Simulation summary

Within DFT-r2SCAN, TaNi9Si2 (space group P4/mmm) is found to have a stiffness coefficient c11 of 356 GPa, a stiffness coefficient c12 of 174 GPa, a stiffness coefficient c13 of 190 GPa, a stiffness coefficient c33 of 332 GPa, a stiffness coefficient c44 of 143 GPa and a stiffness coefficient c66 of 128 GPa.

TiMnRh4Zn2 (space group P4/mmm) was studied in DFT-r2SCAN, where its stiffness coefficient c11 equals 329 GPa, its stiffness coefficient c12 equals 107 GPa, its stiffness coefficient c13 equals 161 GPa, its stiffness coefficient c33 equals 265 GPa, its stiffness coefficient c44 equals 110 GPa and its stiffness coefficient c66 equals 56.5 GPa.

Y2MoO4(SeO3)2 (space group P-1) was studied in DFT-r2SCAN, where its stiffness coefficient c11 equals 158 GPa, its stiffness coefficient c12 equals 50.5 GPa, its stiffness coefficient c13 equals 61.3 GPa, its stiffness coefficient c22 equals 128 GPa, its stiffness coefficient c23 equals 61.5 GPa and its stiffness coefficient c33 equals 115 GPa.

Sn4Bi3 (space group R-3m) was studied in r2SCAN+rVV10, where its stiffness coefficient c11 equals 81.8 GPa, its stiffness coefficient c12 equals 25.1 GPa, its stiffness coefficient c13 equals 39.3 GPa, its stiffness coefficient c33 equals 63.5 GPa, its stiffness coefficient c44 equals 39.2 GPa and its stiffness coefficient c14 equals 17.8 GPa.

Within DFT-r2SCAN, NbSbO5 (space group C2/c) is found to have a stiffness coefficient c11 of 515 GPa, a stiffness coefficient c12 of 60.9 GPa, a stiffness coefficient c13 of 131 GPa, a stiffness coefficient c22 of 411 GPa, a stiffness coefficient c23 of 127 GPa and a stiffness coefficient c33 of 307 GPa.

Ca2IrPtAl4 (space group Amm2) was studied in DFT-r2SCAN, where its stiffness coefficient c11 equals 127 GPa, its stiffness coefficient c12 equals 70.4 GPa, its stiffness coefficient c13 equals 29.9 GPa, its stiffness coefficient c22 equals 162 GPa, its stiffness coefficient c23 equals 22.8 GPa and its stiffness coefficient c33 equals 84.0 GPa.

Within DFT-r2SCAN, Y6In3O2 (space group I4/mmm) is found to have a stiffness coefficient c11 of 108 GPa, a stiffness coefficient c12 of 59.5 GPa, a stiffness coefficient c13 of 48.1 GPa, a stiffness coefficient c33 of 104 GPa, a stiffness coefficient c44 of 28.6 GPa and a stiffness coefficient c66 of 62.7 GPa.

Within DFT-r2SCAN, Mg4Au5In (space group P4/mmm) is found to have a stiffness coefficient c11 of 104 GPa, a stiffness coefficient c12 of 79.8 GPa, a stiffness coefficient c13 of 80.2 GPa, a stiffness coefficient c33 of 111 GPa and a stiffness coefficient c66 of 44.8 GPa.